Simulation summary

Zr on Hf's site next to interstitial N in monoclinic HfO2 (P21/c) (charge 0, spin 1/2, about C1 symmetry) was studied in PBEsol on HSE06 geometries (remark: this charge is never the stable one), where its total hafnium spin population equals 0.00 electrons, its total nitrogen spin population equals 0.62 electrons, its total oxygen spin population equals 0.37 electrons and its total zirconium spin population equals 0.01 electrons.